Simulation summary

Task: estimate the B3LYP-D4/C-PCM with no outer waters result for the [Mn(NO3)(OH)(H2O)4] species in an aqueous medium (octahedral, sextet, ligand bound by 1 O; ligand, in any protonation state: nitrate).
Answer: bond length from Mn to the ligand's O 2.315 Å, bond length from Mn to hydroxide 2.004 Å, shortest bond length from Mn to water 2.255 Å and longest bond length from Mn to water 2.289 Å